First-principles data

Ge4Si5Sn3 (space group P3m1) by LDA → lattice constant a 4.046 Å, lattice constant c 20.09 Å
O4SiTi (space group Cmmm), (100) face, 15.6 Å slab by HSE03 → ionization potential 8.5 eV
Cl2HfN2Zr, neutral hafnium monovacancy in a sheet, supercell of 24 atoms by LDA → net spin moment of the cell 1.996 μB, largest spin moment on one atom 0.282 μB
rutile O2Rh, fluorine-for-oxygen substitution, 25% F doping by LDA (VWN) (remark: doubtful: the average over energy may be far from the value at the Fermi level itself, and can even change the other way) → density of states within about 0.4 eV of the Fermi level 0.584 states/eV per atom
YSc4N5 (yttrium scandium nitride) (space group I4/m), (001) face, 9.1 Å slab by PBEsol → electron affinity 3.4 eV
K2AgInCl6 (potassium silver indium chloride) (space group Fm-3m) by PET-OMAD-S (machine-learned potential) → longitudinal speed of sound in a polycrystal 3.759 km/s, transverse speed of sound in a polycrystal 1.741 km/s, elastic Debye temperature 194.5 K
InAlS3 (indium aluminum sulfide) (space group R3c), phosphorus-for-sulfur substitution, 1/18 substitution by PBE+D3(BJ) (remark: doubtful: the moment doesn't fit the electron count, so bands are partly filled on this k-mesh) → net spin moment of the cell 0.876 μB, largest spin moment on one atom 0.545 μB
wurtzite AlN (space group P6_3mc), (10-10) face, 13.5 Å slab by HSE06@PBE → calculated band gap 4.0 eV [measured: bulk AlN (wurtzite, P63mc): band gap 6.2 eV (298 K)]